Within r2SCAN ΔSCF on HSE06 geometries, an As atom (bonded to 1 As at 2.47 Å, 1 Ga at 2.51 Å and 2 In at 2.65 to 2.68 Å; bonded to the added As; 6.8 Å into the In0.5Ga0.5As from the interface) at As on Ga's site with added H (charge +1; 8.8 Å into the In0.5Ga0.5As from the interface) in a stack of Al2O3 on As-terminated In0.5Ga0.5As(001) (remark: atoms' shifts narrowly missed their lab check; one small model of the interface; the alloy is an ordered stand-in) is found to have an As 3d core-level shift relative to the mean binding energy inside defect-free In0.5Ga0.5As of 0.63 eV.